Calculated properties

freestanding HfO2 membrane with (001) faces and 6 cation layers, derived from the monoclinic P21/c polymorph, 2×1 cell, bare, doped with 1 Ba for Hf and 1 O vacancy per 53 Å² cell, dopants in the outermost cation layer | PBEsol on r2SCAN+rVV10 geometries (remark: not checked against measurements; includes a lasting rearrangement of the host) | E_sol per Ba (rocksalt BaO → monoclinic HfO2): -1.797 eV per Ba | doping-induced change in the vacuum level difference (dopant-side surface minus opposite surface): -1.78 eV
monolayer of MoS2, then modified (S replaced by F: 2.9 per nm²), recoil ejection of MoF from the surface, kick along the outward normal to the group MoF as a whole with ligands that it shared with its neighbours, which has 5 Mo-S and 1 F-Mo bonds to the surface and whose Mo lies 1.53 Å below the highest atom, 1.40 nm² cell at 0 K | r2SCAN molecular dynamics (remark: not checked against measurements) | estimated outward kinetic energy of the ejected MoF after a recoil of 14.24 eV: 0.35 eV | estimated outward kinetic energy of the ejected MoF after a recoil of 15.01 eV: 0.77 eV | estimated outward kinetic energy of the ejected MoF after a recoil of 15.84 eV: 0.94 eV
hydroxylated monoclinic HfO2(-111), with 2.3 terminal OH and 2.3 bridging OH per nm², ordered monolayer of the silanetriol C12H28O3Si (O-H* + R-Si(OH)3 → O-Si(OH)2R* + H2O, R = dodecyl), 2.29 molecules per nm², 1 per cell | rev-vdW-DF2 (remark: not checked against measurements; the silanes aren't cross-linked; protons moved, so the layer isn't quite the equation's product; includes a rearrangement of the surface) | reaction energy per molecule relative to the uncoated surface and gas-phase molecules (negative = favorable): -2.47 eV | energy change per unit area on reaction of the gas with the uncoated surface (negative if energy is released): -5.6 eV/nm²
amorphous indium gallium oxide with an atomic In:Ga ratio of 1:5, O atom (neighbours Ga at 1.81 Å (which has 4 O), Ga at 2.03 Å (6 O), Ga at 2.05 Å (5 O), Ga at 2.19 Å (5 O); 2.34 Å from the defect) at an O vacancy (charge +2; the missing O was bonded to 3 Ga; nearest metals Ga at 2.1 Å, Ga at 2.5 Å, Ga at 2.8 Å, Ga at 3.1 Å and Ga at 3.2 Å), 1 eV broadening, energy scale calibrated to ZnO's measured peak | r2SCAN with a full core hole (remark: not checked against measurements; a learned potential made the glass) | maximum cross-section σ_max of the 1st of 2 O K-edge absorption peaks: 1.19 Mb | oxygen K-edge photoabsorption cross section at peak 2 of 2: 0.95 Mb
hydroxylated α-cristobalite SiO2(101) (single silanols, 4.9 OH/nm²), C atom (in C10H10LaO3; bonded to H, O and 2 C; one of 2 alike) of the adsorbed product of the step O-La(C5H5)2* + O3 → O-La(C5H5)(C5H5O3)* (earlier: LaCp3 binds at O-H and loses Cp as CpH), coverage 0.61 per nm² | HSE06 ΔSCF on r2SCAN+rVV10 geometries (remark: not checked against measurements; the product may have lower forms; less sure, as electrons probably drifted into a level that the hole pulls down) | core-level C 1s binding-energy shift (relative to C bonded to H, 2 C and La in gaseous LaCp3): 1.78 eV
amorphous indium zinc oxide with an atomic In:Zn ratio of 1:5, O atom (bonded to 2 In and 2 Zn; 3.08 Å from the defect) at an O vacancy holding one H (charge +1; as H on metal; the missing O was bonded to 2 In and 2 Zn; nearest metals Zn at 2.0 Å, In at 2.2 Å, Zn at 2.3 Å, In at 2.4 Å and In at 2.8 Å) | r²SCAN (remark: such values missed their lab check; a learned potential made the glass) | C_Q(¹⁷O): 3.01 MHz | electric field gradient asymmetry parameter: 0.59
amorphous InGaZnO4 (cooled at 270 K/ps), O atom (bonded to 1 In, 1 Ga and 1 Zn; 3.95 Å from the defect) at an O vacancy (charge +2; the missing O was bonded to 1 In, 1 Ga and 1 Zn; nearest metals Zn at 1.9 Å, In at 2.2 Å, Zn at 2.5 Å, Ga at 3.1 Å and Zn at 3.4 Å) | HSE06 on r2SCAN geometries (remark: such values missed their lab check; a learned potential made the glass; includes a lasting rearrangement of the glass) | C_Q(¹⁷O): 5.36 MHz
V solute at the Σ5(310)[001] STGB in fcc Cu, one solute atom per 0.81 nm² | PBEsol (remark: the same calculation in r2SCAN missed its lab check) | solute segregation energy to the lowest-energy site from a substitutional site in bulk Cu (negative if bound): -0.52 eV